First-principles data

AsSCl (space group P2$_1$/m) by MACE-MPA-0+D3(BJ) (machine-learned potential) -> volume per atom 24 Å^3/atom